{"formula": "strontium tin arsenide (SrSn₂As₂)", "sg": "R3̄m, no. 166", "case": "(112̄0) facet, 8.4 Å thin film", "xc": "DFT (LDA)", "computed smallest direct gap [eV]": 0.203}
{"formula": "AgF2H", "sg": "R-3m", "case": "(11-20) surface, 5.5 Å film", "xc": "DFT (r2SCAN)", "surface energy [J/m2]": 0.3}
{"formula": "Ru4IrCo5", "sg": "P3m1", "xc": "hybrid DFT (HSE06)", "remark": "doubtful: the cell isn't fully relaxed", "formation energy [eV/atom]": 0.0}
{"formula": "F₂KNO", "sg": "Pnma, no. 62", "case": "(100) facet, 10.3 Å thin film", "xc": "DFT-PBEsol", "ionization energy [eV]": 6.7}
{"formula": "ordered LiAl₀.₅Ga₀.₅TeSe", "sg": "P1, no. 1", "xc": "MS1", "hole mass (harmonic mean over directions) [m_e]": 0.461}
{"formula": "lead cadmium zinc selenide (PbCd₂ZnSe₄)", "sg": "Cm, no. 8", "xc": "DFT-PBEsol", "formation energy [eV/atom]": -0.5}
{"formula": "D022 NbPd3", "sg": "I4/mmm", "case": "Mg substituting for Pd (site 2 of 2), 1 in 27", "xc": "PET-MAD-S 1.6 (machine-learned potential)", "substitution energy [eV]": 0.6}
{"formula": "ordered ZrS₁.₇₅Se₀.₂₅", "sg": "Cm, no. 8", "case": "freestanding sheet, 3-layer", "xc": "HSE06+D3", "remark": "doubtful", "electron affinity [eV]": 5.1}